DFT results

1. second intermediate in the aqueous cleavage of the Si-N bond of SiF2-NH in the ring SiF2NH(SiH2NH)2 (a cluster model of silicon nitride) by HF, 3 further explicit waters, etchant at 1 mol/L, associative path; at this point: adduct: B3LYP-D4/C-PCM interatomic distance r(Si-N) for the bond to the departing group 1.954 angstrom
2. Hf<sub>0.5</sub>Zr<sub>0.5</sub>O<sub>2</sub>:Y (Pca2₁, 6.25% cation-site substitution, 1.56% of O sites vacant for charge balance), (001) layer biaxially strained by +1%, one Hf<sub>15</sub>Zr<sub>15</sub>Y<sub>2</sub>O<sub>63</sub> quasirandom cell, no configurational averaging: r2SCAN+rVV10 ⟨Z*⟩ of Y 3.96 e, ⟨Z*⟩ of Hf 5.21 e, ⟨Z*⟩ of Zr 5.29 e, ⟨Z*⟩ of O -2.62 e
3. N occupying the oxygen site in a-InGaZnO<sub>4</sub> cooled from the melt at 270 K/ps, first shell of the O site before the defect is introduced: Ga at 1.82 Å, In at 2.14 and 2.32 Å: HISS (remark: a learned potential made the glass; not checked against measurements, and a related check on crystals missed; a single hole may be bound too weakly; one site in one model) U_eff -0.41 eV
4. loss of NSi<sub>2</sub>H<sub>6</sub> from SiCl<sub>3</sub>(NSi<sub>2</sub>H<sub>6</sub>) to give SiCl<sub>3</sub> in the gas phase: B2GP-PLYP-D3(BJ)//ωB97X-D3(BJ) (remark: not checked against measurements) 0 K bond dissociation energy 5.02 eV
5. 2H-MoS2 (space group P63/mmc), interstitial Ar: hybrid DFT (HSE06) d<sub>min</sub>(Ar–S), q = 0 2.67 angstrom
6. gaseous Ag(OtBu): ωB97M-V//PBE0-D3(BJ) ground-state spin multiplicity 1
7. wurtzite AlN (space group P63mc), B on Al's site next to interstitial H, charge +1, Cs symmetry, atom: the defect's H, with 1 N as neighbours: DFT (r2SCAN) single-atom spring constant k<sub>max</sub> along the stiffest direction with all other atoms clamped 43.5 eV/Å², on-site force constant along the intermediate principal axis (all other atoms fixed) 1.66 eV/Å², on-site force constant along the softest direction (all other atoms fixed) 1.33 eV/Å², ΔZPE (H − D, harmonic approximation) 82 meV
8. H-terminated Si(110) (one H per top-layer Si atom), reaction Si-H* + MoO2Cl2 → Si-MoO2Cl* + HCl, supercell area of 1.25 nm²: r2SCAN+rVV10 (remark: this method missed its lab check on barriers; a higher saddle may lie on the way; a spin crossing wasn't calculated; from a constrained structure, not a true saddle) energy barrier with respect to the adsorbed state 0.88 eV, saddle-point energy relative to the isolated reactants 0.53 eV
9. a 6-layer stack of WS2 in AbA BcB AbA BcB AbA BcB stacking, sites lettered from the bottom, anions in capitals: r2SCAN+rVV10 vdW gap d<sub>vdW</sub> between layers 1 and 2 from the bottom (atomic plane to atomic plane) 3.132 angstrom, vdW gap d<sub>vdW</sub> between layers 2 and 3 from the bottom (atomic plane to atomic plane) 3.120 angstrom, vdW gap d<sub>vdW</sub> between layers 3 and 4 from the bottom (atomic plane to atomic plane) 3.119 angstrom, vdW gap d<sub>vdW</sub> between layers 4 and 5 from the bottom (atomic plane to atomic plane) 3.120 angstrom, vdW gap d<sub>vdW</sub> between layers 5 and 6 from the bottom (atomic plane to atomic plane) 3.132 angstrom
10. AlF<sub>3</sub> bulk (space group R-3c), etch reaction AlF3(s) + 2 NH3(g) → AlF3(NH3)2(g): ωB97M-V//r2SCAN+rVV10 (remark: only r2SCAN+rVV10 has a lab check's verdict) overall reaction energy per atom removed 0.54 eV
11. ordered Hf<sub>0.5</sub>Zr<sub>0.5</sub>O<sub>2</sub> (space group P-1), titanium replacing zirconium, alloy with an ordered atomic arrangement: hybrid DFT (HSE06) (remark: this charge state isn't settled) d<sub>min</sub>(Ti–O), q = +2 1.90 angstrom, off-center distance of the Ti dopant, charge state +2 0.25 angstrom, d<sub>min</sub>(Ti–O), q = 0 1.87 angstrom, off-center distance of the Ti dopant, charge state 0 0.11 angstrom, d<sub>min</sub>(Ti–O), q = -1 2.03 angstrom, off-center distance of the Ti dopant, charge state -1 0.05 angstrom
12. dehydrated a-SiO<sub>2</sub> surface carrying free OH groups (1.4 per nm²) alongside strained, exposed Si atoms, surface O atom (bonded to Si, and to Al of the adsorbate; 0.9 Å below the adsorbate-free surface's top heavy atom) beside reacted AlEt3 (split into C4H10Al (on O) and C2H5 (on Si)), surface coverage 0.69 nm⁻²: HSE06 ΔSCF on r2SCAN+rVV10 geometries (remark: its lab check passed, but had no case like this; one small patch, and a learned potential made the glass; the surface is metastable, as it has a lower form; other products may be lower) O 1s core-electron binding energy (CEBE) from the adsorbate-free substrate's vacuum level on a scale anchored to one measured line 536.85 eV, O 1s core-level shift with respect to the substrate line -1.31 eV
13. zinc blende AlP, oxygen replacing phosphorus, charge state -1, off-center O, free-carrier scattering neglected, defect concentration 1×10²⁰ cm⁻³: HSE06 (partly with r2SCAN force constants) + T-matrix and Boltzmann transport (remark: the same calculation in r2SCAN missed its lab check on dopants that give free carriers) lattice thermal conductivity κ<sub>L</sub> at room temperature in the mass-only approximation for defect scattering 94.6 W m-1 K-1
14. Al(N,N'-diisopropylacetamidinato)(CH<sub>3</sub>)<sub>2</sub> on Al/Ni-terminated NiAl(110), iPr-amd: N,N'-diisopropylacetamidinate: optB88-vdW//rev-vdW-DF2 (remark: the same calculation in rev-vdW-DF2 missed its lab check) adsorption energy ΔE<sub>ads</sub> (exothermic negative) -1.03 eV, formation energy taking Al(s), CH<sub>4</sub>(g), NH<sub>3</sub>(g) and H<sub>2</sub>(g) as the reference states 5.33 eV
15. freestanding (001)-oriented tetragonal ZrO<sub>2</sub> (P42/nmc) thin film with a thickness of 2 cation layers, hkl in the 3.6 × 3.6 × 5.2 Å cell setting, O → 2 F substitution at a coverage of 2 per 26 Å² on each surface: r2SCAN+rVV10 (remark: not checked against measurements; the film left that phase as it relaxed, and what it became depends on the search) layer-averaged bond length for cation layer 1 (layer 1 outermost, both faces averaged) 2.105 angstrom
16. amorphous oxide of In and Zn in the atomic ratio 1:2, Zn atom (bonded to 4 O; 3.43 Å from the defect) at an O vacancy holding one H (charge +1; as H on metal; the missing O was bonded to 2 In and 2 Zn; nearest metals Zn at 2.0 Å, Zn at 2.1 Å, In at 2.1 Å, In at 2.4 Å and Zn at 3.4 Å): LAK on r2SCAN geometries (remark: such values missed their lab check; a learned potential made the glass; the sign means little, as η is near 1) ⁶⁷Zn quadrupole coupling constant (C_Q) -16.6 MHz
17. the gas-phase reaction Zn(N(CH3)2)(C2H5) → ZnH(C2H5) + CH3NCH2: PBE0-D3(BJ) (remark: not checked against measurements) enthalpy change for the reaction at 298 K 113.2 kJ mol⁻¹, molar reaction entropy at 298 K, 1 bar 146 J/(mol K)
18. AuCu3-type YIn3 (space group Pm-3m): PBEsol + Boltzmann transport (remark: the same calculation in r2SCAN missed its lab check) electron mean free path at 295 K, ρλ/ρ<sub>ph</sub> 8.77 nm, current-weighted mean electron scattering length λ<sub>mfp</sub> at 295 K 9.76 nm
19. Σ3 (110) twist grain boundary in rock-salt HfN: RPBE (remark: not checked against measurements) GBE (grain boundary energy) 1.528 J/m²
20. InP (space group F-43m), relaxed [100] tensile loading at a fixed hydrostatic pressure of −2 GPa, stress and strain measured from equilibrium at that pressure: DFT (PBEsol) (remark: not checked against measurements) ideal tensile strength (first maximum of the true stress) 16.8 GPa, engineering strain corresponding to the ideal tensile strength 32.5 %
21. Si(001)-(2×1), bare except at the reaction site, reaction SiH2Cl* → SiH2* + Cl* (decomposition of an adsorbed fragment; the group's Cl moves to a surface Si atom that is three or more bonds from its site, and its Si atom bonds to a surface Si atom that is two bonds from its site) at the two atoms of one dimer (Si-SiH2Cl and Ge-Cl), surface supercell of 2.36 nm²: transition-state theory on RPBE//r2SCAN+rVV10 (remark: r2SCAN+rVV10 missed its lab check on barriers; a lower path may exist; a state with two lone dangling bonds may have a lower, spin-polarized form) base-10 logarithm of the barrier-crossing rate constant in s⁻¹ at 400 °C 5.8, base-10 logarithm of the barrier-crossing rate constant in s⁻¹ at 600 °C 7.1, base-10 logarithm of the barrier-crossing rate constant in s⁻¹ at 800 °C 8.0, base-10 logarithm of the barrier-crossing rate constant in s⁻¹ at 1000 °C 8.6
22. monoclinic HfO<sub>2</sub>, carbon replacing oxygen, C relaxed away from the three-coordinate oxygen site, resembling a vacancy–interstitial complex, +4 charge state, electron–phonon scattering not included, orientationally averaged: HSE06 (partly with r2SCAN force constants) + T-matrix and Boltzmann transport (remark: the same calculation in r2SCAN missed its lab check on dopants that give free carriers; the defect's scattering is probably a little low; the host's anharmonic force constants fit less well than usual) κ<sub>lat</sub>(300 K) at a defect concentration of 1×10¹⁷ cm⁻³ 13.0 W m-1 K-1, 300 K lattice thermal conductivity at a defect density of 1E18 cm-3 13.0 W m-1 K-1, lattice thermal conductivity at room temperature for a defect concentration of 1 × 10¹⁹ cm⁻³ 12.3 W m-1 K-1, lattice contribution to the thermal conductivity at room temperature with 1 × 10²⁰ defects per cm³ 8.96 W m-1 K-1, κ<sub>ph</sub> (T = 300 K, n<sub>def</sub> = 1 × 10²¹ cm⁻³) 4.12 W m-1 K-1
23. amorphous MoO3 with 4.1 OH per nm² (a model of molybdenum's native oxide), carrying the product of O-H* + MoO2Cl2 → O-MoO2Cl* + HCl, reaction MoO2Cl* + H2 → MoHO2* + HCl, 1.46 nm² cell, gas at 10 Pa: transition-state theory on optB88-vdW//r2SCAN+rVV10 (remark: not checked against measurements; an approximate top, which may be no true saddle; one patch of a glass that a learned potential made; the precursor's own reaction is doubtful; with estimated vibrations) Arrhenius activation energy E<sub>a</sub> with the adsorbed state as initial state, T = 250 °C 1.29 eV, log10 of the rate constant from the adsorbed state in s⁻¹ at 250 °C -3.1, lg(k<sub>rev</sub>/s⁻¹), T = 250 °C 9.6, log10 of the reactive sticking coefficient at 250 °C -15.0
24. NH<sub>2</sub>O⁻-induced splitting of the Si–N bond of the water-solvated silicon nitride cluster Si(NHSiH<sub>3</sub>)<sub>2</sub>(OH)-NHSiH<sub>3</sub>, 3 additional explicit H₂O, etchant at 1 mol L⁻¹, associative reaction path: PBE0-D3(BJ)/SMD//B3LYP-D4 (remark: this method missed its lab check; ωB97M-V's Si-N barriers are far below those from measured etch rates) Δ‡G at 25 °C (greatest increase from the reactants or any preceding local minimum) 59.2 kJ mol⁻¹, log10 k (Eyring, per bond, k in s⁻¹, 25 °C, 1 M etchant) 2.4